[PBEsol0] NiV2O6 (space group P-1), +2% uniaxial strain along [001]: maximum spin magnetic moment on a single atom = 1.643 Bohr magnetons
[DFT-PBE] ditantalum pentoxide (Ta2O5) (space group Cmmm, #65), +4.5% [001] uniaxial strain, lateral dimensions fixed: strain energy = 53.36 meV per atom, uniaxial stress (tension positive) = 25.58 GPa